First-principles data

1. uncharged aqueous species [Pt(NO<sub>3</sub>)(OH)(H<sub>2</sub>O)<sub>2</sub>], square planar, singlet, ligand bound by 1 O; ligand, in any protonation state: nitrate: B3LYP-D4/C-PCM with 12 explicit outer waters mean coordination bond length ⟨Pt–O_lig⟩ 2.023 Å, average Pt–O(hydroxide) bond length 2.015 Å, ⟨r(Pt–OH2)⟩ 2.054 Å, number of solute–outer water hydrogen bonds with the solute as donor 5, number of H-bonds accepted from outer-shell waters 6